* NiAg11Sn4 in Pmm2, Au substituting for Ag (site 1 of 7), 1 in 22: hybrid DFT (HSE06) substitution energy -0.19 eV